Calculated properties

compound  symmetry  method  compression modulus [GPa]
Er₃OS₂F₃  Cc, monoclinic  DFT (r2SCAN)  122